## Nb₅Te₄ (I4/m, tetragonal)
r2SCAN+rVV10 results
bulk modulus: 95 GPa

## Hf2TiO6 (Pbcn)
HSE06 results
computed smallest direct gap: 5.15 eV